Relaxed structures from a DFT study of these cases:
- an O vacancy with added H near the interface of Al2O3 on 4H-SiC(0001)
- an O vacancy near the interface of Al2O3 on 4H-SiC(0001)

They can include metastable forms and reference structures, such as a clean host or a free molecule. Learned potentials proposed many of the starting structures, and made any amorphous part.

A periodic cell (Al50C75H5O80Si75, net moment 1 μB), relaxed in r2SCAN:
285
Lattice="11.0974 0 0 -0.4268 11.0892 0 0.2194 0.2714 24.2736" pbc="T T T"
C 8.178 0.777 0.124
C 10.332 3.054 0.205
C 7.322 3.732 0.2
C 4.286 4.42 0.165
C 6.484 6.64 0.223
C 0.442 8.185 0.207
C 5.582 9.61 0.175
C 0.058 0.068 0.298
C 5.179 1.501 0.307
C 3.432 7.493 0.276
C 8.681 8.894 0.259
C 2.59 10.456 0.282
C 2.216 2.314 0.37
C 1.294 5.209 0.35
C 9.463 5.963 0.412
Si 6.485 0.248 0.796
Si 8.612 2.504 0.777
Si 5.615 3.257 0.827
Si 4.742 6.171 0.76
Si 6.892 8.385 0.781
Si 0.464 1.821 0.877
Si 7.736 5.435 0.89
Si 1.707 6.992 0.854
Si 3.924 9.19 0.897
Si 0.877 9.878 0.88
Si 9.002 10.665 0.852
Si 3.496 1.055 0.973
Si 2.642 4.037 0.987
Si 10.708 4.721 1.026
Si 9.918 7.68 0.983
C 6.479 0.29 2.713
C 8.612 2.517 2.71
C 5.615 3.266 2.734
C 4.745 6.218 2.698
C 6.918 8.431 2.702
C 9.034 10.659 2.747
C 3.484 1.053 2.816
C 0.503 1.798 2.769
C 2.629 4.022 2.834
C 7.744 5.467 2.776
C 1.761 6.958 2.763
C 9.895 7.698 2.834
C 3.9 9.196 2.769
C 0.926 9.916 2.77
C 10.731 4.736 2.862
Si 6.905 2.026 3.345
Si 5.199 7.942 3.346
Si 1.768 0.552 3.405
Si 9.881 1.299 3.377
Si 3.927 2.788 3.416
Si 0.922 3.51 3.444
Si 9.011 4.233 3.413
Si 6.032 4.994 3.375
Si 3.058 5.757 3.406
Si 0.075 6.472 3.45
Si 8.175 7.199 3.395
Si 2.198 8.683 3.401
Si 10.313 9.434 3.406
Si 7.328 10.157 3.361
Si 4.356 10.904 3.398
C 1.778 0.561 5.294
C 9.888 1.308 5.273
C 6.902 2.041 5.252
C 3.923 2.789 5.297
C 0.931 3.52 5.318
C 9.029 4.255 5.298
C 6.042 5.008 5.276
C 3.062 5.755 5.302
C 0.081 6.479 5.329
C 8.187 7.216 5.288
C 5.2 7.953 5.255
C 2.208 8.692 5.296
C 10.322 9.442 5.292
C 7.33 10.166 5.258
C 4.346 10.91 5.282
Si 6.483 0.315 5.882
Si 3.493 1.059 5.9
Si 0.497 1.794 5.912
Si 8.602 2.535 5.9
Si 5.635 3.282 5.899
Si 2.642 4.024 5.919
Si 10.74 4.752 5.933
Si 7.754 5.496 5.91
Si 4.771 6.241 5.915
Si 1.784 6.978 5.949
Si 9.896 7.719 5.926
Si 6.906 8.446 5.896
Si 3.922 9.181 5.904
Si 0.931 9.923 5.922
Si 9.035 10.669 5.892
C 6.484 0.321 7.761
C 3.5 1.073 7.778
C 0.503 1.804 7.79
C 8.604 2.547 7.783
C 5.644 3.296 7.788
C 2.646 4.029 7.799
C 10.744 4.762 7.815
C 7.772 5.511 7.794
C 4.775 6.247 7.809
C 1.785 6.98 7.846
C 9.909 7.734 7.813
C 6.912 8.45 7.778
C 3.925 9.188 7.798
C 0.942 9.929 7.811
C 9.04 10.676 7.769
Si 8.186 0.817 8.387
Si 5.218 1.565 8.386
Si 2.215 2.304 8.405
Si 10.309 3.031 8.419
Si 7.348 3.803 8.434
Si 4.356 4.52 8.428
Si 1.358 5.245 8.45
Si 9.474 6.018 8.445
Si 6.49 6.729 8.437
Si 8.612 8.955 8.421
Si 5.643 9.683 8.406
Si 2.655 10.44 8.413
Si -0.349 11.165 8.405
Si 3.494 7.471 8.471
Si 0.511 8.216 8.49
C 8.182 0.822 10.262
C 5.234 1.587 10.267
C 2.219 2.315 10.3
C 10.292 3.028 10.301
C 4.358 4.513 10.328
C 1.358 5.227 10.341
C 9.496 6.052 10.325
C 6.5 6.726 10.321
C 8.608 8.972 10.301
C 5.653 9.682 10.285
C 2.675 10.474 10.296
C 10.745 11.171 10.278
C 7.362 3.832 10.352
C 3.49 7.477 10.394
C 0.531 8.238 10.453
Si 6.488 0.318 10.881
Si 3.535 1.133 10.858
Si 0.496 1.809 10.883
Si 8.579 2.53 10.886
Si 5.666 3.302 10.897
Si 2.651 4.018 10.931
Si 10.72 4.759 10.936
Si 3.967 9.227 10.925
Si 0.967 10.024 10.94
Si 9.03 10.692 10.87
Si 7.821 5.574 11.017
Si 4.803 6.244 10.954
Si 1.783 6.922 11.021
Si 9.879 7.78 10.995
Si 6.904 8.449 10.958
H 6.487 0.362 12.368
H 0.508 1.788 12.357
H 4.795 6.191 12.443
O 8.396 2.421 12.543
O 10.589 4.688 12.518
O 4.023 9.493 12.521
O 9.054 10.768 12.518
O 3.605 1.209 12.555
O 5.649 3.194 12.564
O 2.794 3.938 12.61
O 6.901 8.303 12.554
O 1.113 10.363 12.562
O 8.018 5.722 12.663
O 1.723 6.537 12.666
O 9.718 7.983 12.655
Al 2.84 10.591 13.104
Al 4.083 2.886 13.536
Al 8.015 7.421 13.578
Al 9.461 1.124 13.714
Al 9.353 4.222 13.668
Al 6.893 2.479 13.841
Al 1.684 7.971 13.82
Al 9.894 9.502 13.783
Al 2.48 5.23 13.964
O 10.235 2.675 14.133
O 10.264 11.131 14.513
O 7.864 1.032 14.563
O 5.239 2.059 14.644
O 7.751 3.846 14.597
O 8.479 8.941 14.649
O 3.907 4.335 14.723
O 2.73 6.868 14.809
O 0.272 8.747 14.752
O 2.563 10.347 14.796
O 1.852 1.657 14.886
O 1.185 4.489 15.024
O 9.743 5.33 15.047
Al 0.878 11.076 14.983
Al 0.578 2.789 15.101
O 7.538 6.817 15.249
O 5.102 10.636 15.536
Al 7.906 5.167 15.778
Al 6.72 11.216 15.873
Al 0.084 5.475 16.051
Al 3.725 9.713 16.131
Al 4.835 1.233 16.171
Al 8.04 8.378 16.273
Al 4.435 4.337 16.408
Al 2.795 7.141 16.549
Al 0.274 8.602 16.647
O 10.816 2.375 16.659
O 0.898 6.899 16.652
O 0.424 10.652 16.695
O 6.24 4.419 16.774
O 2.219 8.893 16.835
O 4.434 8.005 16.861
O 6.464 1.444 16.953
O 7.411 10.032 16.967
O 4.098 2.705 17.058
O 9.616 8.389 17.184
O 3.321 11.228 17.179
O 8.918 5.101 17.324
O 3.24 5.488 17.271
Al 11.201 0.965 17.651
Al 6.816 2.989 17.746
O 0.348 4.667 17.689
O 7.224 7.429 17.723
Al 10.009 3.578 17.825
Al 1.793 10.421 17.917
O 8.489 2.703 18.233
Al 5.563 7.773 18.22
O 1.718 1.08 18.448
Al 3.293 1.944 18.426
Al 1.919 5.07 18.44
Al 8.638 6.525 18.364
O 0.524 9.046 18.643
O 9.535 11.188 18.594
Al 7.104 10.306 18.735
O 5.509 9.478 18.886
Al 9.845 9.083 19.038
O 2.436 3.454 19.143
O 10.652 2.527 19.228
O 6.114 3.467 19.39
O 2.644 9.956 19.372
O 4.578 1.157 19.503
Al 9.094 1.465 19.47
O 5.328 6.453 19.529
O 9.817 7.243 19.454
O 7.333 0.798 19.616
O 1.699 6.383 19.668
O 8.122 9.238 19.657
Al 4.262 10.452 19.664
O 8.113 5.527 19.756
Al 1.743 8.376 19.851
Al 6.456 5.121 19.951
Al 1.079 2.734 20.054
Al 5.895 2.029 20.462
O 3.342 8.093 20.624
Al 9.431 6.263 20.929
O 10.173 9.702 20.931
O 1.531 1.308 21.062
O 0.726 4.101 21.147
Al 4.413 6.877 21.077
O 9.614 1.161 21.24
Al 1.519 5.756 21.407
Al 8.503 9.159 21.439
O 4.494 10.294 21.429
Al 11.152 0.242 21.504
O 1.338 9.081 21.531
O 4.44 2.529 21.628
O 3.43 5.439 21.598
O -0.057 6.811 21.727
O 7.205 2.33 21.799
O 6.454 5.136 21.789
O 8.298 7.366 21.752
O 5.73 7.864 21.852
O 9.277 4.65 21.986
Al 3.006 9.315 22.038
O 7.265 10.343 21.994
Al 3 1.419 22.121
Al 8.247 0.931 22.396
Al 7.672 3.943 22.506
Al 0.001 8.476 22.547
Al 5.739 9.583 22.483
Al 3.95 4.039 22.612
Al 6.879 6.768 22.574
Al 10.875 4.133 22.693
O 2.761 10.942 23.037
O 3.526 8.029 23.121
O 9.385 9.137 23.119
O 0.395 0.34 23.152
O 2.608 2.8 23.17
O 1.238 5.217 23.195
H 5.373 1.764 23.487
H 9.736 6.274 23.598

A periodic cell (Al50C75H5O80Si75, charge -1), relaxed in r2SCAN:
285
Lattice="11.0974 0 0 -0.4268 11.0892 0 0.2194 0.2714 24.2736" pbc="T T T"
C 8.192 0.768 0.142
C 10.347 3.086 0.22
C 7.322 3.712 0.235
C 4.292 4.419 0.161
C 6.497 6.639 0.194
C 0.469 8.198 0.164
C 5.609 9.59 0.234
C 0.046 0.1 0.302
C 5.191 1.477 0.295
C 2.235 2.297 0.344
C 3.48 7.502 0.286
C 8.695 8.895 0.274
C 2.653 10.332 0.253
C 1.315 5.229 0.394
C 9.476 5.962 0.431
Si 6.503 0.232 0.798
Si 8.628 2.493 0.785
Si 5.608 3.229 0.824
Si 4.759 6.168 0.751
Si 1.741 7.007 0.847
Si 6.91 8.379 0.797
Si 0.937 9.901 0.826
Si 3.49 0.947 0.867
Si 0.476 1.834 0.871
Si 7.742 5.426 0.88
Si 9.016 10.664 0.885
Si 2.656 4.016 0.984
Si 9.944 7.687 0.965
Si 3.935 9.191 0.959
Si 10.725 4.726 1.057
C 6.483 0.273 2.735
C 8.622 2.498 2.732
C 5.615 3.239 2.744
C 4.758 6.196 2.708
C 6.928 8.404 2.73
C 3.485 1.022 2.775
C 0.51 1.788 2.781
C 2.635 3.998 2.841
C 7.748 5.448 2.782
C 1.776 6.954 2.771
C 9.91 7.684 2.834
C 3.925 9.165 2.832
C 0.914 9.906 2.76
C 9.027 10.639 2.785
C 10.738 4.723 2.892
Si 1.778 0.533 3.39
Si 9.89 1.278 3.39
Si 6.91 2.002 3.352
Si 3.924 2.744 3.402
Si 9.015 4.213 3.422
Si 6.034 4.965 3.374
Si 3.068 5.734 3.401
Si 8.186 7.178 3.396
Si 5.209 7.915 3.37
Si 2.203 8.68 3.402
Si 10.319 9.419 3.409
Si 7.326 10.134 3.38
Si 4.353 10.889 3.402
Si 0.93 3.488 3.454
Si 0.087 6.461 3.45
C 1.782 0.532 5.304
C 9.894 1.279 5.302
C 6.906 2.009 5.276
C 3.922 2.749 5.308
C 0.934 3.488 5.341
C 9.03 4.225 5.319
C 6.043 4.97 5.288
C 3.067 5.718 5.31
C 0.083 6.45 5.339
C 8.187 7.184 5.301
C 5.204 7.917 5.288
C 2.205 8.665 5.31
C 10.321 9.412 5.309
C 7.328 10.136 5.29
C 4.345 10.888 5.305
Si 6.48 0.283 5.901
Si 3.49 1.025 5.918
Si 0.505 1.759 5.934
Si 8.605 2.503 5.916
Si 5.633 3.244 5.906
Si 2.645 3.986 5.93
Si 10.743 4.721 5.941
Si 7.753 5.463 5.917
Si 4.775 6.203 5.922
Si 1.788 6.943 5.941
Si 9.892 7.687 5.925
Si 6.905 8.412 5.913
Si 3.92 9.155 5.909
Si 0.93 9.896 5.926
Si 9.037 10.638 5.91
C 6.477 0.28 7.797
C 3.493 1.024 7.817
C 0.51 1.758 7.834
C 8.604 2.507 7.815
C 5.639 3.25 7.81
C 2.646 3.98 7.831
C 10.745 4.719 7.836
C 7.764 5.469 7.811
C 4.775 6.202 7.824
C 1.786 6.932 7.837
C 9.892 7.688 7.812
C 6.904 8.412 7.809
C 3.915 9.154 7.817
C 0.935 9.886 7.824
C 9.04 10.638 7.804
Si 8.181 0.775 8.412
Si 5.207 1.521 8.414
Si 10.313 2.986 8.445
Si 7.342 3.761 8.45
Si 4.355 4.476 8.443
Si 8.607 8.914 8.438
Si 5.627 9.639 8.432
Si 2.636 10.39 8.448
Si -0.345 11.113 8.443
Si 2.223 2.254 8.456
Si 1.36 5.205 8.46
Si 9.467 5.972 8.45
Si 6.487 6.688 8.456
Si 3.492 7.429 8.457
Si 0.498 8.159 8.457
C 8.172 0.776 10.303
C 5.215 1.532 10.308
C 10.3 2.975 10.341
C 4.357 4.467 10.348
C 9.482 5.991 10.332
C 8.596 8.925 10.323
C 5.618 9.631 10.338
C 10.756 11.098 10.34
C 2.237 2.253 10.388
C 7.35 3.785 10.377
C 1.36 5.186 10.372
C 6.492 6.683 10.351
C 3.482 7.425 10.368
C 0.5 8.144 10.363
C 2.636 10.397 10.362
Si 6.471 0.269 10.877
Si 0.501 1.744 10.925
Si 8.576 2.493 10.907
Si 5.656 3.255 10.923
Si 3.916 9.15 10.946
Si 9.022 10.641 10.911
Si 3.532 1.025 10.957
Si 2.654 3.985 10.959
Si 10.721 4.72 10.954
Si 7.815 5.528 11.044
Si 4.79 6.202 10.957
Si 1.77 6.904 10.974
Si 9.87 7.715 10.991
Si 6.898 8.403 10.992
Si 0.93 9.857 10.972
H 6.384 0.273 12.401
H 0.515 1.702 12.403
O 10.626 4.697 12.542
H 4.757 6.17 12.45
O 9.027 10.744 12.55
O 3.754 1.072 12.647
O 8.401 2.407 12.564
O 5.64 3.178 12.607
O 2.801 4.01 12.647
O 1.803 6.847 12.645
O 9.716 7.917 12.648
O 6.899 8.284 12.593
O 3.857 9.255 12.587
O 0.901 9.66 12.619
O 8.035 5.687 12.687
Al 4.05 2.983 13.601
Al 8.068 7.446 13.61
Al 3.967 10.707 13.566
Al 9.505 1.113 13.728
Al 9.374 4.257 13.694
Al 10.053 9.457 13.749
Al 6.926 2.513 13.84
Al 1.823 8.41 13.753
Al 2.528 5.445 13.953
O 10.273 2.689 14.15
O 10.415 11.158 14.41
O 7.853 1.047 14.549
O 7.764 3.861 14.61
O 2.598 10.097 14.595
O 5.144 2.041 14.676
O 2.807 7.114 14.745
O 8.598 8.932 14.659
O 1.995 1.71 14.826
O 3.926 4.451 14.755
O 0.342 8.726 14.81
Al 1.024 11.099 14.885
O 1.236 4.596 14.959
O 5.088 10.478 15.029
Al 0.674 2.852 15.061
O 9.745 5.366 15.064
O 7.517 6.854 15.267
Al 7.841 5.195 15.792
Al 6.61 11.207 15.779
Al 0.119 5.564 15.99
Al 3.823 9.63 16.104
Al 4.672 1.467 16.285
Al 8.045 8.419 16.305
Al 4.416 4.451 16.465
Al 2.855 7.226 16.514
O 10.975 2.458 16.641
O 0.566 10.698 16.601
O 6.209 4.378 16.723
O 0.992 6.925 16.67
Al 0.333 8.64 16.668
O 4.538 8.072 16.799
O 6.329 1.387 16.878
O 2.3 8.93 16.853
O 7.313 10.071 16.907
O 3.434 11.157 16.961
O 4.004 2.839 17.191
O 9.653 8.487 17.17
O 8.79 5.129 17.325
O 3.241 5.599 17.259
Al 0.232 0.986 17.528
O 0.267 4.773 17.613
Al 6.824 2.932 17.681
Al 9.939 3.642 17.723
O 7.174 7.538 17.808
O 8.5 2.591 17.918
Al 1.909 10.494 17.869
O 1.84 1.142 18.326
Al 1.809 5.29 18.371
Al 8.507 6.506 18.418
Al 5.385 7.841 18.406
O 10.088 0.254 18.496
O 0.589 9.04 18.587
Al 3.207 2.199 18.664
Al 7.137 10.355 18.732
Al 9.94 8.992 19.015
O 5.549 9.618 18.97
O 2.275 3.68 19.136
O 10.423 2.863 19.278
O 6.179 3.402 19.332
Al 9.156 1.504 19.409
O 9.763 7.218 19.427
O 2.602 10.072 19.408
O 7.367 0.881 19.541
O 4.536 1.178 19.532
O 5.471 6.277 19.491
O 1.623 6.504 19.65
O 3.749 7.94 19.599
Al 1.967 8.373 19.724
O 8.303 9.424 19.666
O 8.166 5.422 19.788
Al 4.217 10.433 19.834
Al 6.521 5.004 20.002
Al 0.819 3.186 20.057
Al 5.938 2.015 20.448
Al 4.399 6.906 20.84
O 1.288 1.802 20.938
Al 9.378 6.25 20.947
O 9.646 1.028 21.137
O 10.435 9.632 21.066
O 0.601 4.475 21.16
Al 0.316 0.317 21.534
O 4.367 2.678 21.509
Al 1.459 6.094 21.463
O 1.741 8.393 21.549
Al 8.563 9.218 21.471
O 3.388 5.616 21.59
O 4.335 10.28 21.608
O 8.219 7.409 21.668
O 5.662 7.825 21.739
O 7.216 2.289 21.806
O 6.457 5.073 21.817
O 10.866 6.83 21.797
Al 2.815 1.604 21.861
O 7.201 10.299 21.999
O 1.791 11.031 21.963
O 9.213 4.671 22.061
Al 8.338 0.869 22.377
Al 0.04 8.483 22.445
Al 6.827 6.766 22.515
Al 5.631 9.49 22.548
Al 7.659 3.898 22.556
Al 3.904 4.149 22.575
Al 2.789 9.704 22.595
Al 10.853 4.302 22.739
O 2.601 2.834 23.146
O 9.371 9.104 23.14
O 11.045 0.534 23.196
O 1.256 5.328 23.234
O 3.706 8.23 23.168
H 5.402 1.739 23.473
H 9.745 6.293 23.617

A periodic cell (Al50C75H5O80Si75, charge -1), relaxed in r2SCAN:
285
Lattice="11.0974 0 0 -0.4268 11.0892 0 0.2194 0.2714 24.2736" pbc="T T T"
C 8.185 0.765 0.119
C 10.341 3.04 0.186
C 7.333 3.724 0.188
C 4.294 4.415 0.162
C 6.492 6.632 0.21
C 0.449 8.177 0.195
C 8.687 8.883 0.247
C 5.589 9.601 0.164
C 0.062 0.053 0.297
C 5.189 1.493 0.302
C 1.301 5.197 0.329
C 3.438 7.49 0.272
C 2.6 10.451 0.271
C 2.225 2.306 0.364
C 9.471 5.953 0.399
Si 6.494 0.238 0.79
Si 8.621 2.493 0.766
Si 5.625 3.249 0.818
Si 4.75 6.166 0.751
Si 1.713 6.982 0.838
Si 6.899 8.377 0.77
Si 9.007 10.654 0.849
Si 0.471 1.809 0.866
Si 7.745 5.427 0.877
Si 3.932 9.184 0.889
Si 0.887 9.869 0.871
Si 3.505 1.048 0.966
Si 2.649 4.029 0.978
Si 10.716 4.708 1.006
Si 9.926 7.67 0.969
C 6.489 0.282 2.707
C 8.623 2.508 2.701
C 5.626 3.259 2.725
C 4.755 6.212 2.688
C 1.769 6.948 2.75
C 6.927 8.425 2.692
C 9.041 10.65 2.743
C 3.494 1.047 2.808
C 0.51 1.788 2.76
C 2.636 4.014 2.824
C 10.74 4.725 2.846
C 7.754 5.458 2.764
C 9.903 7.689 2.821
C 3.91 9.191 2.761
C 0.936 9.908 2.76
Si 6.915 2.02 3.34
Si 5.209 7.935 3.336
Si 1.777 0.546 3.396
Si 9.889 1.29 3.374
Si 3.937 2.782 3.407
Si 0.93 3.499 3.436
Si 9.021 4.224 3.405
Si 6.042 4.987 3.366
Si 3.068 5.748 3.394
Si 0.083 6.461 3.436
Si 8.184 7.191 3.384
Si 2.208 8.675 3.389
Si 10.321 9.425 3.397
Si 7.337 10.15 3.359
Si 4.366 10.9 3.391
C 6.914 2.036 5.245
C 5.213 7.947 5.244
C 1.789 0.556 5.283
C 9.898 1.301 5.272
C 3.934 2.785 5.286
C 0.941 3.51 5.314
C 9.04 4.248 5.291
C 6.053 5.001 5.265
C 3.075 5.746 5.288
C 0.09 6.469 5.315
C 8.195 7.208 5.275
C 2.219 8.685 5.281
C 10.33 9.435 5.281
C 7.343 10.162 5.255
C 4.359 10.909 5.271
Si 6.495 0.313 5.883
Si 3.506 1.057 5.891
Si 0.508 1.784 5.917
Si 8.611 2.528 5.905
Si 5.647 3.276 5.897
Si 2.653 4.017 5.913
Si 10.75 4.743 5.928
Si 7.764 5.489 5.905
Si 4.784 6.234 5.904
Si 1.796 6.968 5.929
Si 9.902 7.71 5.911
Si 6.918 8.442 5.89
Si 3.937 9.18 5.888
Si 0.939 9.918 5.904
Si 9.047 10.664 5.899
C 6.499 0.325 7.754
C 3.513 1.073 7.761
C 0.516 1.791 7.8
C 8.613 2.542 7.786
C 5.653 3.292 7.782
C 2.657 4.023 7.794
C 10.756 4.752 7.81
C 7.78 5.505 7.788
C 4.789 6.242 7.795
C 1.799 6.97 7.819
C 9.914 7.723 7.792
C 6.927 8.448 7.769
C 3.944 9.191 7.774
C 0.951 9.922 7.787
C 9.058 10.671 7.779
Si 8.191 0.809 8.418
Si 5.234 1.558 8.405
Si 2.231 2.298 8.41
Si 10.319 3.019 8.427
Si 7.353 3.796 8.437
Si 4.366 4.514 8.428
Si 1.369 5.237 8.443
Si 9.484 6.008 8.436
Si 6.504 6.73 8.433
Si 3.511 7.472 8.432
Si 0.517 8.205 8.444
Si 8.625 8.951 8.418
Si 5.671 9.698 8.408
Si 2.666 10.442 8.367
Si -0.327 11.149 8.427
C 2.689 10.475 10.238
C 8.202 0.814 10.277
C 5.231 1.588 10.263
C 2.233 2.312 10.308
C 10.309 3.018 10.31
C 4.357 4.525 10.327
C 1.367 5.229 10.341
C 9.503 6.04 10.314
C 6.511 6.727 10.317
C 8.623 8.966 10.296
C 5.69 9.699 10.273
C -0.297 11.134 10.331
C 7.357 3.824 10.353
C 3.499 7.487 10.352
C 0.533 8.211 10.361
Si 3.994 9.251 10.768
Si 3.55 1.114 10.853
Si 0.519 1.798 10.897
Si 8.582 2.515 10.882
Si 5.648 3.287 10.904
Si 2.656 4.022 10.938
Si 10.728 4.753 10.942
Si 4.81 6.252 10.944
Si 1.037 9.926 10.911
Si 9.041 10.689 10.887
Si 7.825 5.563 11.006
Si 1.788 6.941 10.95
Si 9.895 7.772 10.97
Si 6.915 8.457 10.955
Si 6.494 0.338 11.148
H 4.132 9.545 12.237
H 0.546 1.778 12.376
H 4.788 6.231 12.431
O 3.553 1.101 12.543
O 8.406 2.456 12.537
O 10.597 4.693 12.526
O 9.089 10.754 12.535
O 5.584 3.205 12.569
O 2.754 3.959 12.626
O 1.771 6.792 12.593
O 9.766 7.985 12.628
O 6.922 8.298 12.555
O 1.399 9.828 12.553
O 8.045 5.712 12.654
Al 2.984 10.499 13.253
Al 4.031 2.851 13.578
Al 9.273 4.242 13.623
Al 8.07 7.443 13.571
Al 9.473 1.118 13.712
Al 6.859 2.411 13.791
Al 10.019 9.496 13.786
Al 1.83 8.022 13.877
Al 2.431 5.156 14.047
O 3.375 8.896 14.047
O 10.162 2.702 14.144
O 10.435 11.178 14.408
O 7.886 1.008 14.575
O 5.212 2.002 14.629
O 7.677 3.838 14.569
O 8.588 8.941 14.641
O 0.356 8.698 14.733
O 3.876 4.3 14.752
O 1.826 2.005 14.879
O 2.582 6.71 14.874
O 2.631 10.95 14.921
O 9.671 5.355 15.018
Al 1.38 0.343 15.086
Al 0.44 2.944 15.145
O 1.059 4.593 15.057
O 7.522 6.855 15.228
O 5.076 10.594 15.609
Al 7.855 5.174 15.749
Al 3.715 9.494 15.712
Al 6.689 11.23 15.882
Al 4.747 1.173 16.149
Al -0.026 5.566 16.102
Al 8.063 8.401 16.252
Al 4.43 4.359 16.428
Al 2.751 7.099 16.572
Al 0.304 8.649 16.613
O 10.744 2.381 16.677
O 2.248 8.959 16.708
O 0.449 10.776 16.7
O 6.249 4.465 16.779
O 0.862 6.937 16.757
O 4.413 7.887 16.81
O 6.425 1.433 16.94
O 7.417 10.036 16.943
O 4.169 2.752 17.087
O 9.639 8.453 17.157
O 3.686 0.351 17.349
O 8.934 5.137 17.294
O 3.211 5.466 17.291
Al 11.173 1.009 17.718
Al 6.753 2.978 17.724
O 0.311 4.666 17.703
O 7.234 7.444 17.703
Al 9.961 3.593 17.846
Al 1.844 10.447 17.88
O 8.436 2.726 18.245
Al 5.548 7.759 18.163
Al 3.322 1.895 18.385
Al 1.898 5.038 18.443
Al 8.62 6.528 18.361
O 1.649 1.139 18.566
O 0.541 9.073 18.598
O 9.502 11.185 18.597
Al 7.098 10.29 18.713
O 5.503 9.458 18.852
Al 9.85 9.098 19
O 2.456 3.448 19.129
O 10.613 2.521 19.231
O 2.658 9.918 19.341
O 6.1 3.463 19.393
O 9.816 7.25 19.428
Al 9.057 1.465 19.472
O 5.338 6.446 19.505
O 7.321 0.777 19.615
O 4.568 1.16 19.59
O 8.121 9.228 19.64
Al 4.266 10.457 19.626
O 8.119 5.516 19.742
O 1.689 6.371 19.656
Al 1.735 8.376 19.833
Al 6.459 5.111 19.935
Al 1.109 2.655 19.983
Al 5.892 2.034 20.476
O 3.315 8.061 20.634
Al 9.446 6.261 20.909
O 10.172 9.693 20.914
Al 4.418 6.863 21.041
O 1.531 1.296 21.105
O 0.751 4.058 21.115
O 9.613 1.146 21.239
Al 1.526 5.728 21.377
Al 8.505 9.147 21.414
O 4.496 10.258 21.404
O 1.334 9.1 21.516
Al 10.731 11.318 21.5
O 3.441 5.432 21.589
O 4.467 2.547 21.66
O -0.048 6.807 21.709
O 8.301 7.353 21.731
O 7.22 2.32 21.796
O 6.47 5.124 21.777
O 5.728 7.841 21.84
O 9.295 4.638 21.969
Al 3.008 9.306 22.019
O 7.267 10.323 21.989
Al 3.025 1.422 22.108
Al 8.252 0.911 22.39
Al 7.69 3.935 22.491
Al 0.005 8.475 22.529
Al 5.734 9.563 22.466
Al 3.954 4.043 22.611
Al 6.885 6.755 22.558
Al 10.898 4.094 22.654
O 2.777 10.942 23.029
O 3.536 8.043 23.124
O 9.383 9.113 23.106
O 0.368 0.284 23.154
O 2.615 2.795 23.169
O 1.244 5.199 23.173
H 5.383 1.758 23.483
H 9.747 6.261 23.585
